First-principles data

When SrRh2Sn2 (I4/mmm) is calculated with HSE06, the D(E) averaged from about 0.2 eV below to about 0.2 eV above EF is 0.288 states/eV per atom.
We ran LDA on HfTi2In3 (P-3m1) and found that its D(E) averaged from about 0.2 eV below to about 0.2 eV above EF is 0.942 states/eV per atom.